DFT results

Crystal & Symmetry & Theory & Net magnetic moment [μB per atom] \\
\hline
Cs8Zr4SbF21 & P1 & r²SCAN & 0.00 \\
F6 Pb1 Ra2 & Imm2, #44 & HSE06 & 0.00 \\
Ir1 Zn1 & Pm-3m, #221 & r²SCAN & 0.00 \\
Ge2 S2 Sb2 Se3 & Cm, #8 & optB86b-vdW & 0.00 \\